Calculated properties

- bare (100) face of TiN, full inhibitor layer of octylphosphonic acid (bound by OctPO3H2 → PC8H18O3* + ½ H2), 1.78 nm² cell, 5.0 molecules per nm²: r2SCAN+rVV10 (remark: its electronic state is in doubt; the layer may not be full) mean oxygen-titanium bond length to the surface 2.05 Å, mean Q_Bader of a molecule's largest adsorbed fragment -0.70 e, Δμz of the cell relative to the uninhibited surface, with z along the outward normal and positive meaning positive end outward -0.38 e Å